Computed values

Calculations on free carriers (electrons) in orthorhombic lithium dihydrogen arsenate (LiH2AsO4) [Pna21] with r2SCAN + SOC yield a S (600 K, doping 1e+18 cm⁻³) of -515 μV K⁻¹, a S (600 K, doping 1e+19 cm⁻³) of -318 μV K⁻¹ and a S (600 K, doping 1e+20 cm⁻³) of -140 μV K⁻¹.

Calculations on cubic Zr3BaO4F6 [Fm-3m] (for T = 300 K) with r2SCAN yield an ω at 50% κph accumulation (100 nm grains) of 69 1/cm and an ω at 90% κph accumulation (100 nm grains) of 242 1/cm.

With r2SCAN, we obtain for wolframite-type magnesium tungsten oxide a √⟨u²⟩ per Cartesian component for Mg at 298 K of 0.078 angstrom, a √⟨u²⟩ per Cartesian component for W at 298 K of 0.061 angstrom and a √⟨u²⟩ per Cartesian component for O at 298 K of 0.077 angstrom.

Calculations on free carriers (electrons) in parakeldyshite (ZrNa2Si2O7) [P-1] with r2SCAN + SOC yield a S (600 K, doping 1e+18 cm⁻³) of -611 μV K⁻¹, a S (600 K, doping 1e+19 cm⁻³) of -414 μV K⁻¹, a S (600 K, doping 1e+20 cm⁻³) of -229 μV K⁻¹ and a S (600 K, doping 1e+21 cm⁻³) of -94 μV K⁻¹.